First-principles data

The (110) surface of BaPt₂Zn₉ (space group I4₁/amd) was studied in RPBE, where its adsorption energy of OH by RPBE equals -0.76 eV, its adsorption energy of Cl by RPBE equals -1.63 eV and its adsorption energy of Cl less that of OH by RPBE equals -0.869 eV. The (100) surface of zircon LuO₄V (slab: large) was studied in RPBE, where its adsorption energy of OH by RPBE equals 2.23 eV. Within RPBE, Au₅Sn₂ (space group C2/c) is found to have an adsorption energy of OH by RPBE of 0.18 eV.